Formula & Space group & Case & Theory & Remark & Result \\
\hline
Ni$_{7}$Lu$_{3}$B$_{2}$ & #194 & geometry optimized at the r²SCAN level & r2SCAN + Boltzmann transport with a constant mean free path & this method missed its lab check & ordinary R$_{H}$ (B ∥ a, B → 0, 295 K) -3.46 ×10⁻¹⁰ m³/C; initial slope dρ_H/dB of the ordinary Hall resistivity at 295 K for B ∥ c (negative if electron-like) -0.343 ×10⁻¹⁰ m³/C; orientation-averaged normal Hall coefficient at 295 K (low field, negative for n-type conduction) -2.42 ×10⁻¹⁰ m³/C \\
gas-phase dissociative electron attachment e⁻ + Zr(OiPr)4 → Zr(OiPr)3⁻ + OiPr & - & - & B2GP-PLYP-D3(BJ)//ωB97X-D3(BJ) & not checked against measurements & thermodynamic threshold (T = 0 K) 4.76 eV \\
amorphous In-Ga-Zn oxide (In:Ga:Zn = 1:3:2) & - & O atom (bonded to 1 In, 1 Ga and 1 Zn at 1.86 to 2.32 Å), defect-free, quenched sample 2 & r²SCAN & such values missed their lab check; a learned potential made the glass & ¹⁷O C_Q -2.56 MHz; EFG tensor asymmetry 0.58 \\
reaction [CH3][N]1[Si]2[N]([CH3])[C]12[CH3]* → cyclo[C(CH3)N(CH3)SiN(CH3)]* on Ir(111) & - & - & RPBE//rev-vdW-DF2 & an earlier saddle may be higher; further bonds break past the saddle & activation energy from the adsorbed reactant 2.03 eV \\
gas-phase ionizing electron–HSCH$_{2}$CH$_{2}$SH collision yielding H + HSCH$_{2}$CH$_{2}$S⁺ + 2e with the ion in a rearranged structure & - & parent molecule: 1,2-ethanedithiol & CCSD(T)//ωB97X-D3(BJ) & not checked against measurements & thermodynamic threshold (T = 0 K) 10.41 eV \\
AlN(10$\bar{1}$0) with one NH$_{2}$ on each surface Al atom and one H on each surface N atom & - & C atom (in C6H18HfN3; bonded to 3 H and N; one of 6 alike) of the adsorbed product of the step N-H* + Hf(NMe2)4 → N-Hf(NMe2)3* + HNMe2, θ = 1.08 nm⁻² & PBEsol ΔSCF on r2SCAN+rVV10 geometries & its lab check passed, but had no case like this; the product may have lower forms & BE(C 1s) relative to E$_{vac}$ of the surface prior to adsorption (single-line experimental calibration) 289.38 eV \\
anatase TiO2 with 1 Y for Ti and 1 F for O in 8 formula units & - & lowest arrangement found, stress-free, space group Cm & r2SCAN+rVV10 & not checked against measurements & min. lattice const. 3.776 angstrom; middle lattice parameter 3.820 angstrom; length of the longest cell axis 10.030 angstrom; formula-unit volume 36.17 Å^3; largest atomic shift from an ideal position 0.68 angstrom \\
IGZO (InGaZnO$_{4}$) & #10 & $\mathrm{Si_{Ga}}$-$\mathrm{Li_{Zn}}$ associate, Ga and Zn ordered in rows, charge 0, atom: Si with 4 O at 1.64 to 1.68 Å, part of the defect & r²SCAN & - & Si Bader charge q (ground state) 3.20 e \\
α-quartz silica & - & point defect $\mathrm{As_{Si}}$, total magnetic moment 0 μB for q = +1 and 1 μB for q = 0 & HISS & one charge is never the lowest (negative U); such barriers missed their lab check, and real ones can be far lower & hole capture barrier E$_{b}$ (classical, CCD, initial charge state q = 0) 0.79 eV; non-radiative hole-capture barrier by Marcus theory, starting from charge state 0 0.49 eV \\
O vacancy with added 2 F near the interface of amorphous SiO$_{2}$ on amorphous InGaZnO$_{4}$ (model 2) & - & d$_{int}$ = 0.4 Å (in a-SiO$_{2}$, from interface #1) & HSE & one site in one model; includes a wider rearrangement of the stack; not checked against measurements & DFT reaction energy of passivation against F$_{2}$ molecules, E$_{F}$ at mid-gap in amorphous InGaZnO$_{4}$ (negative values exothermic) -7.40 eV; ΔE for passivation by 2 HF with H$_{2}$ released, negative if exothermic, E$_{F}$ at mid-gap of a-InGaZnO$_{4}$ -1.59 eV \\
IrLu$_{3}$ & #62 & geometry optimized at the r²SCAN level, axis convention c < a < b & LAK + Boltzmann transport with a constant mean free path & the same calculation in r2SCAN missed its lab check; the mean Hall coefficient's sign depends on the scattering that is assumed & ordinary R$_{H}$ (B ∥ a, B → 0, 295 K) -4.04 ×10⁻¹⁰ m³/C; ordinary R$_{H}$ at 295 K (H ∥ b, low-field limit, negative if electron-like) 0.916 ×10⁻¹⁰ m³/C; initial slope dρ_H/dB of the ordinary Hall resistivity at 295 K for B ∥ c (negative if electron-like) -4.47 ×10⁻¹⁰ m³/C; orientation-averaged normal Hall coefficient at 295 K (low field, negative for n-type conduction) -2.53 ×10⁻¹⁰ m³/C \\
ScAl7N8 & Cm & Ta on Sc's site, an ordered alloy & HSE & - & nearest-neighbour Ta–N distance, charge state +2 1.92 angstrom; displacement of Ta from the lattice site in charge state +2 0.01 angstrom; nearest-neighbour Ta–N distance, charge state +1 1.94 angstrom; displacement of Ta from the lattice site in charge state +1 0.12 angstrom; nearest-neighbour Ta–N distance, charge state 0 2.02 angstrom; displacement of Ta from the lattice site in charge state 0 0.26 angstrom \\